{"formula": "F⁻-induced cleavage of the Ge–O bond in a Ge(OH)3-OSi(OH)3 cluster representing the oxide of SiGe in water", "case": "3 further explicit waters, etchant at 1 mol/L, associative path", "xc": "B3LYP-D4/C-PCM", "remark": "this method missed its lab check", "Gibbs free energy rise ΔG (25 °C, between the two barrier-defining points of ωB97M-V) [kJ/mol]": 51.6}
{"formula": "gas-phase dissociative ionization e⁻ + MgCl(OSiMe3) → Mg(OSiMe3) + Cl⁺ + 2 e⁻", "xc": "PBE0-D3(BJ)//ωB97X-D3(BJ)", "remark": "not checked against measurements", "thermodynamic threshold (T = 0 K) [eV]": 17.62}
{"formula": "RuAl (CsCl prototype), Σ3 (111)[1-10] symmetric tilt GB, B interstitial", "case": "most stable interstitial site, one solute atom per 0.62 nm²", "xc": "r2SCAN meta-GGA", "remark": "not checked against measurements", "ΔE_seg (bulk interstitial reference in RuAl, negative = segregation favored) [eV]": 0.14}
{"formula": "thermally driven atomic layer deposition of molybdenum on its own (110) surface with HCHO dosed after Mo((CH3)3CN)2Cl2", "case": "doses: 10 Pa for 2 s then 100 Pa for 10 s, with 5 s purges", "xc": "a mean-field microkinetic model on optB88-vdW//rev-vdW-DF2 (worse than guessing on published processes)", "remark": "this model missed its lab check; the model has no sink for the precursor's carbon, so any that stays limits growth; saturation is unsure, as dense layers rebuild the surface; no growth of Mo, with solid C favoured; that may be false, as this functional puts deposition too far uphill", "net number of Mo atoms deposited per unit area per cycle at 100 °C [atoms/nm²]": 0.00, "net number of Mo atoms deposited per unit area per cycle at 200 °C [atoms/nm²]": 0.00}
{"formula": "Cu3Au-type Ir3V", "case": "(110) top surface, current in that plane and perpendicular to [001], single crystal with fully diffuse surfaces", "xc": "r2SCAN + a Boltzmann size-effect model", "remark": "not checked against measurements; its bulk resistivity comes from a calculation that missed its lab check", "resistivity at 295 K for a film thickness of 5 nm [μΩ·cm]": 20.1, "resistivity at 295 K for a film thickness of 10 nm [μΩ·cm]": 15.7, "resistivity at 295 K for a film thickness of 20 nm [μΩ·cm]": 13.3}
{"formula": "breaking of the Si-O bond in a cluster model of SiO2, Si(OSiH3)2(OCH3)-OSiH3, on reaction with HF2⁻ in the aqueous phase", "case": "3 further explicit waters, etchant at 1 mol/L, associative path", "xc": "ωB97M-V/SMD//B3LYP-D4", "remark": "this method missed its lab check", "gas-phase electronic contribution to ΔG‡ at 25 °C [kJ/mol]": -70.4, "continuum solvation component of the Gibbs free energy barrier at 25 °C [kJ/mol]": 49.9, "ΔZPVE term in ΔG‡ (25 °C) [kJ/mol]": 15.3, "thermal enthalpy contribution to ΔG‡ at 25 °C [kJ/mol]": -2.1, "−TΔS‡ at 25 °C [kJ/mol]": 63.1}
{"formula": "cubic silicon carbide", "sg": "F-43m, No. 216", "case": "PKA on the C sublattice, bonded to 4 Si, 184-atom cell at 0 K, kicked along [0.32 -0.48 1], 26° from pointing at a bonded neighbour, on a line that passes 0.8 Å from the Si atom 1.7 Å ahead, one trajectory after a recoil of 39.1 eV", "xc": "r2SCAN meta-GGA", "remark": "not checked against measurements", "excess potential energy ΔE_pot over the pristine lattice at the trajectory's highest-energy snapshot [eV]": 29.20}
{"formula": "bare anatase TiO2(101) slab", "case": "ordered monolayer of the carboxylic acid C11H5F17O2 (R-COOH → RCOO* + H*, R = 1H,1H,2H,2H-perfluorodecyl, H* on a surface anion)", "xc": "rev-vdW-DF2", "remark": "this kind of calculation missed its lab check", "most stable coverage by energy per molecule (among 2.07, 2.58 and 3.45) [molecules/nm²]": 2.58}
{"formula": "gaseous Ti(OMe)", "case": "name: methoxotitanium", "xc": "ωB97M-V//ωB97X-D3(BJ)", "remark": "not checked against measurements", "anion vertical electron detachment energy (VEDE) [eV]": 0.82}
{"formula": "a-InGaSnO_x (In:Ga:Sn = 4:1:1)", "xc": "HSE06 hybrid DFT", "remark": "a learned potential made the glass; not checked against measurements", "In contribution to the valence band maximum [%]": 4, "Ga contribution to the valence band maximum [%]": 1, "Sn contribution to the valence band maximum [%]": 0, "O contribution to the valence band maximum [%]": 95}
{"formula": "OH-terminated α-Al2O3(0001) with 15.3 bridging OH nm⁻²", "case": "band of the torsion of CH3 bonded to Si (3 modes per cell) at the reacting site after the step O-H* + SiMe2(NMe2)2 → O-SiMe2(NMe2)* + HNMe2, 1.4 nm² cell", "xc": "r2SCAN+rVV10", "remark": "the product may have lower forms; less sure, as it couples to atoms that were held", "participation of the named motion in the band [%]": 40}
{"formula": "dissociation of adsorbed Ir(CH3C(O)CC(CH3)O)(acac) into Ir(acac)* and CH3C(O)CC(CH3)O* on Ir(211)", "case": "acac: acetylacetonate", "xc": "harmonic transition-state theory on rev-vdW-DF2", "remark": "this method missed its lab check on barriers", "lg(k_fwd/s⁻¹) at 200 °C": 3.1, "lg(k_fwd/s⁻¹) at 300 °C": 4.6, "lg(k_fwd/s⁻¹) at 400 °C": 5.7, "log10(k_rev/s⁻¹) at 300 °C, per site at unit coverages": 3.1}
{"formula": "vitreous Si4O5N2", "case": "one Ne atom, at one cell's bottleneck, in a ring of 6 Si, 1 N and 5 O atoms, centred 2.07 Å from the nearest atom of the undisturbed glass, closest contact Ne to O 2.35 Å", "xc": "PBE0-D3(BJ) on r2SCAN+rVV10 geometries", "remark": "not checked against measurements; a learned potential made the glass", "permeation barrier (highest point on the lowest-barrier path through the glass, relative to the free gas) [eV]": 0.82, "diffusion barrier (highest point on the lowest-barrier path through the glass, relative to the lowest-energy site) [eV]": 0.91}
{"formula": "wurtzite AlN with Ca on 16.7% of the cation sites and Hf on 16.7% of the cation sites", "case": "(0001) film at -2% biaxial strain, one quasi-random Al32Ca8Hf8N48 cell", "xc": "DFT-LDA", "remark": "not checked against measurements", "c-axis longitudinal speed of sound under open-circuit conditions [km s⁻¹]": 7.53}
{"formula": "gaseous SiF2(OH)2⁺", "case": "doublet, cation of: difluorodihydroxysilane", "xc": "ωB97X-D3(BJ)", "zero-point energy [eV]": 0.931, "lowest harmonic wavenumber ν̃_min [cm⁻¹]": 219, "highest normal-mode frequency (harmonic) [cm⁻¹]": 3706}
{"formula": "Rh(CH2CHCH2)(CO) adsorbed on the Al/Rh termination of RhAl(110)", "xc": "RPBE//rev-vdW-DF2", "remark": "the same calculation in rev-vdW-DF2 missed its lab check", "ΔE_form (ref. Rh(s), CH4(g), H2O(g), H2(g)) [eV]": 4.54}
{"formula": "SiO2(101) (α-cristobalite, 4.9 single silanols/nm²)", "case": "band of the torsion of OH bonded to Si (one mode per cell) at the reacting site before the step O-MoCl4* + H2O → O-MoCl3(OH)* + HCl (earlier: MoCl5 binds at O-H and loses Cl as HCl), 1.6 nm² cell", "xc": "DFT (PBEsol)", "remark": "such values missed their lab check in r2SCAN+rVV10", "harmonic vibrational frequency [cm⁻¹]": 552}
{"formula": "Hf(OMe)4 adsorbed on bare TiN(100)", "case": "coverage 0.86 per nm², intact", "xc": "r2SCAN+rVV10", "shortest O(adsorbate)-Ti(surface) bond length [Å]": 2.21, "shortest Hf(adsorbate)-N(surface) bond length [Å]": 1.98, "largest Δd(Hf-O) on adsorption [Å]": 0.148, "largest Δd(C-O) on adsorption [Å]": 0.019}
{"formula": "CdF2(111) facet", "case": "reaction Cd(CH3)* + F* + Al(CH3)3(g) → Cd(CH3)2* + AlF(CH3)2(g) at a top Cd atom (originally bonded to 7 F), 1.50 nm² cell", "xc": "HSE06-D3(BJ)//r2SCAN+rVV10", "remark": "not checked against measurements; a state may be metastable", "ΔE_rxn for the ligand-uptake step [eV]": 0.63}
{"formula": "anatase TiO2/GeO2 (001) superlattice", "case": "1 and 1 cation planes in turn, stress-free", "xc": "DFT (PBEsol)", "remark": "not checked against measurements", "energy relative to 0.5 anatase TiO2 + 0.5 rutile GeO2 [meV per formula unit]": 141.1}
{"formula": "an extra Cu atom in amorphous SiOₓ with x = 1.5", "case": "charge 0, mean over cells' lowest sites", "xc": "r2SCAN meta-GGA", "remark": "the glass is a bond-switching model", "net spin magnetization [μ_B]": 1}
{"formula": "gas-phase dissociative electron attachment e⁻ + Mo(EtCp)(CO)2 → Mo(CO)2 + EtCp⁻", "xc": "B2GP-PLYP-D3(BJ)//ωB97X-D3(BJ)", "remark": "not checked against measurements; a ground state's spin is unsure", "thermodynamic threshold (T = 0 K) [eV]": 2.93}
{"formula": "gaseous HfBr(NMe2)3", "case": "name: bromotris(dimethylamido)hafnium", "xc": "binary-encounter-Bethe (BEB) theory on Hartree-Fock orbitals with an ωB97M-V threshold", "remark": "not checked against measurements; Hartree-Fock's electronic state may differ from DFT's", "total electron-impact ionization cross section at 10 eV [Å²]": 1.06, "total electron-impact ionization cross section at 12 eV [Å²]": 2.52, "total electron-impact ionization cross section at 15 eV [Å²]": 5.69, "total electron-impact ionization cross section at 20 eV [Å²]": 12.4, "total electron-impact ionization cross section at 30 eV [Å²]": 22.1, "total electron-impact ionization cross section at 50 eV [Å²]": 30.1}
{"formula": "amorphous-phase InGaZnO4", "case": "Ga atom (bonded to 4 O; to 5 O without the defect; 2.45 Å from the defect) at interstitial H (charge +1; as a hydroxyl; nearest metals Ga at 2.4 Å, Zn at 2.6 Å, Ga at 2.6 Å, Ga at 3.1 Å and Zn at 3.1 Å)", "xc": "r2SCAN meta-GGA", "remark": "not checked against measurements; a learned potential made the glass; without the cell's charged background, about 0.2 eV higher per unit of positive charge; with the core hole its sign may differ", "Ga 1s binding energy shift in the initial-state approximation, relative to the Ga mean in the pristine film [eV]": 0.37, "Ga 1s binding energy shift in the initial-state approximation, relative to the same atom without the defect [eV]": 0.25}
{"formula": "orthorhombic nickel monosilicide", "sg": "Pnma, No. 62", "case": "F bound to the Si vacancy, F next to 3 Ni, including the vacancy's formation, F taken from F2 gas, removed Si referred to the pure element", "xc": "PBEsol on rescaled r2SCAN geometries", "remark": "not checked against measurements", "solution energy without ZPE correction [eV]": 0.52, "dissolution energy with r2SCAN zero-point correction [eV]": 0.54}
{"formula": "surface decomposition of SiH3Br* to SiH3* + Br* on the Si termination of Mo3Si(110)", "xc": "harmonic transition-state theory on RPBE//rev-vdW-DF2", "remark": "it probably has a faster way to split", "lg(k_fwd/s⁻¹) at 200 °C": 10.5, "lg(k_fwd/s⁻¹) at 300 °C": 10.9, "lg(k_fwd/s⁻¹) at 400 °C": 11.1, "log10(k_rev/s⁻¹) at 300 °C, per site at unit coverages": 11.0, "log10 of the reaction probability per incident gas molecule at 300 °C": 0.0}
{"formula": "gaseous Ir(MeCp)(CO)", "case": "name: carbonyl(methylcyclopentadienyl)iridium", "xc": "ωB97X-D3(BJ)", "remark": "a ground state's spin is unsure", "net atomic charge of iridium in the Hirshfeld scheme [e]": 0.02, "net Hirshfeld charge on the C₅H₄Me ligand [e]": 0.06, "Hirshfeld charge on the CO ligand [e]": -0.08, "spin population (Hirshfeld) of the iridium atom": 1.40, "Hirshfeld ρ_spin(MeCp)": 0.39, "unpaired spin population on the carbon monoxide ligand from Hirshfeld analysis": 0.20}
{"formula": "a-In–Ga–Zn–O with cation ratio In:Ga:Zn = 2:1:2", "case": "Zn atom (with a share of the trapped electrons; neighbours O at 1.98 and 2.07 Å; nearest metal Zn at 2.41 Å; 2.55 Å from the defect) at an O vacancy holding one H (charge -1; as H on metal; the missing O was bonded to 2 In and 2 Zn; nearest metals In at 2.2 Å, In at 2.2 Å, Zn at 2.5 Å, Zn at 2.9 Å and Zn at 3.0 Å)", "xc": "r2SCAN meta-GGA", "remark": "not checked against measurements; a learned potential made the glass; it may ionize in a larger cell; metals trap two of the electrons, and in HSE06 such forms are almost never as stable as charge +1; includes a lasting rearrangement of the glass; without the cell's charged background, about 0.2 eV higher per unit of positive charge; with the core hole its sign may differ", "Zn 1s binding energy shift in the initial-state approximation, relative to the Zn mean in the pristine film [eV]": 1.18, "Zn 1s binding energy shift in the initial-state approximation, relative to the same atom without the defect [eV]": 0.71}
{"formula": "an O vacancy with added N near the interface of amorphous HfO2 on amorphous InGa3Zn2O8", "case": "0.1 Å into the amorphous HfO2 from interface 2", "xc": "HISS", "remark": "one site in one model; a metastable level in HSE06; the glass itself may hold the carrier; includes a wider rearrangement of the stack; the same calculation in HSE06 missed its lab check", "ε(+1/0) − E_VBM, a-InGa3Zn2O8 [eV]": 3.70}
{"formula": "wurtzite Al0.75Sc0.25N with C on 2.08% of the anion sites and O on 2.08% of the anion sites", "case": "stress-free, one quasi-random Al36Sc12CN46O cell", "xc": "r2SCAN+rVV10", "mean Born effective charge of oxygen at right angles to the c axis [e]": -2.33, "mean Born dynamical charge of O along [0001] or [001] (c axis) [e]": -2.49, "mean Born effective charge of carbon at right angles to the c axis [e]": -2.53, "mean Born dynamical charge of C along [0001] or [001] (c axis) [e]": -3.61}
{"formula": "TiN(111), with a full layer of O in the places of the next N, and H on one O in three versus amorphous Si3N4 with 4.3 NH2 and 4.3 NH per nm²", "case": "initial uptake of MoF6 with no inhibitor, precursor at 10 Pa", "xc": "transition-state theory on optB88-vdW//r2SCAN+rVV10 (no better than guessing on published processes)", "remark": "r2SCAN+rVV10 missed its lab check on sticking probabilities; first steps on ideal surfaces, not a film's selectivity; one patch of a glass that a learned potential made; the slab has a lower form; this approach missed its lab check on selectivity", "base-10 logarithm of the oxidized-TiN-to-Si3N4 uptake rate ratio at 250 °C": 0.5, "base-10 logarithm of the oxidized-TiN-to-Si3N4 uptake rate ratio at 400 °C": 1.5}
{"formula": "gaseous InH(NMe3)⁻", "case": "doublet, in loosely held pieces, anion of: hydrido(trimethylamine)indium", "xc": "ωB97X-D3(BJ)", "remark": "the ion is at best metastable", "zero-point energy [eV]": 3.397}